Calculated properties

Q: What does r²SCAN give for SrFe2Ge2 [Pmmn]?
A: The crystallographic density D_x is 6.11 g/cc, the cohesive energy is 4.04 eV atom⁻¹ and the DOS at E_F is 0.457 per eV per atom.

Q: What does r²SCAN give for rhombohedral rubidium aluminum fluoride RbAl2F6 [R-3m, #166]?
A: The crystallographic density D_x is 3.24 g/cc, the energy above the convex hull of competing phases is 178 meV per atom and the cohesive energy is 4.87 eV atom⁻¹.

Q: What does r²SCAN give for Mn2RuOs [Fm-3m]?
A: The crystallographic density D_x is 12.41 g/cc, the energy above the convex hull of competing phases is 14 meV per atom, the cohesive energy is 5.31 eV atom⁻¹ and the DOS at E_F is 0.46 per eV per atom.

Task: estimate the r²SCAN result for hexagonal Ac2MgSiO6 [P63mc, #186].
Answer: crystallographic density D_x 8.31 g/cc, energy above the convex hull of competing phases 91 meV per atom and cohesive energy 6.42 eV atom⁻¹

Task: estimate the r²SCAN result for monoclinic Li10Ti3Si2O15 [Cc, #9].
Answer: crystallographic density D_x 2.68 g/cc and cohesive energy 5.50 eV atom⁻¹

Q: What does PBE give for TiVN2 [R-3m] (no spin)?
A: The crystallographic density D_x is 5.77 g/cc, the cohesive energy is 6.65 eV atom⁻¹ and the DOS at E_F is 0.57 per eV per atom.

Q: What does PBE give for rhombohedral La-Ir compound LaIr3 [R-3m, #166] (without spin polarization)?
A: The crystallographic density D_x is 15.79 g/cc, the cohesive energy is 7.08 eV atom⁻¹ and the DOS at E_F is 0.93 per eV per atom.

Task: estimate the r2SCAN+U+rVV10 result for CsCrVCl6 [P3m1].
Answer: crystallographic density D_x 2.86 g/cc and energy above the convex hull of competing phases 37 meV per atom

Task: estimate the r²SCAN result for cubic CaSO4 [P213, #198].
Answer: crystallographic density D_x 2.34 g/cc, energy above the convex hull of competing phases 125 meV per atom and cohesive energy 5.00 eV atom⁻¹
As measured, CaSO4 (Cmcm) has a cohesive energy of 2887.8 kJ/mol (298 K, standard enthalpy of atomisation). As measured, CaSO4 (anhydrite, Cmcm) has a density of 2.963 g/cm³ (single crystal, 298 K).

Q: What does r²SCAN give for Ca2Hf7O16 [R-3]?
A: The crystallographic density D_x is 8.64 g/cc, the energy above the convex hull of competing phases is 3 meV per atom and the cohesive energy is 7.51 eV atom⁻¹.
Measurements on it find a density of 8.346 g/cm³ (powder).

Task: estimate the r²SCAN result for orthorhombic sodium iron oxide Na3FeO2 [Fmmm, #69].
Answer: crystallographic density D_x 2.49 g/cc, energy above the convex hull of competing phases 90 meV per atom and cohesive energy 3.50 eV atom⁻¹

Q: What does r2SCAN+rVV10 give for rhombohedral indium chloride InCl [R3, #146]?
A: The crystallographic density D_x is 4.42 g/cc, the energy above the convex hull of competing phases is 24 meV per atom and the cohesive energy is 2.97 eV atom⁻¹.
In experiments on InCl (P213), the density is 4180 kg/m³ (298 K) and the cohesive energy is 2.95 eV per atom.